| compound | symmetry | case | theory | result |
|---|---|---|---|---|
| ordered Sn0.25Ge0.75 | No. 160 | pressure: 1 GPa | r²SCAN | length of lattice vector a 4.157 Å; cell parameter along the c axis 40.76 Å; mass density 5.497 g cm⁻³; mean nearest-neighbour distance 2.508 Å; shortest Sn nearest-neighbour distance 2.582 Å; maximum distance from Sn to its first-shell neighbors 2.640 Å |
| Si2H2Cl4 | No. 14 | pressure: 4 GPa | HSE06+D3 | maximum distance from Si to its first-shell neighbors 1.463 Å; relative volume change -25.37 % |
| MgSiBi2 | P4/mmm | - | MS-B86bl | E_f 0.27 eV per atom |
| ordered GaTe0.5Se0.5 | No. 186 | - | PET-OMat-S+D3(BJ) (machine-learned potential) | elastic tensor component C44 8.18 GPa; Poisson's ratio (Hill) 0.255 |
| MnRh2SeO8 | No. 10 | - | OFR2 | density of electronic states g(E) within roughly 0.4 eV on either side of the Fermi level 0.410 states/eV per atom; spin polarization around the Fermi energy 6.81 %; maximum spin magnetic moment on a single atom 2.442 μ_B |
| GaCoF6 | No. 148 | - | GGA-PBEsol | density of electronic states g(E) within roughly 0.2 eV on either side of the Fermi level 0.758 states/eV per atom; spin polarization around the Fermi energy -100 %; VRH shear modulus G 39.36 GPa; aggregate Young's modulus Y (VRH) 85.69 GPa; elastic tensor component C11 74.73 GPa; elastic tensor component C12 -15.54 GPa |
| SbSe2 | No. 12 | under biaxial strain of +3% in the (001) plane | DFT-LDA | calculated band gap 0.67 eV |
| KCd2Hg2Sb3 | No. 166 | at the lattice parameters of KCd2Hg2As3 | r²SCAN | mean nearest-neighbour distance 2.848 Å; d_avg (Sb site to first-shell neighbours) 2.814 Å |